Within GGA-PBEsol, Ag1 Ga1 Se4 Zn2 [I-42m] is found to have an energy of formation of -0.53 eV per atom. Ga3 Mg3 Pd1 Sn2 [P-62m] was studied in GGA-PBEsol, where its energy of formation equals -0.28 eV per atom. ScTi2As [Cmcm] was studied in r2SCAN+D3(BJ), where its energy of formation equals -0.78 eV per atom. Cu1 Mn1 Rb1 Te2 [I-4m2] was studied in SCAN+rVV10, where its energy of formation equals -0.65 eV per atom.